DFT results

NaAg$_{2}$Tl$_{3}$S$_{6}$ in C2/m, #12 was studied in HSE (remark: doubtful: the reference from which the result counts may be unsound), where its mixing enthalpy with respect to R-3m AgTlS$_{2}$ and R-3m NaTlS$_{2}$ equals 1.083 meV per atom.